Calculated properties

Al2 Ni1 Pt6 (Fmmm, No. 69) by DFT (r2SCAN) → plasma frequency 4.91 eV, rms Fermi velocity 4.92 ×10⁵ m/s, resistivity times mean free path 11.2 ×10⁻¹⁶ Ω m², lowest plasma frequency 2.95 eV, highest plasma frequency 5.79 eV, resistivity times mean free path along best axis 8.27 ×10⁻¹⁶ Ω m²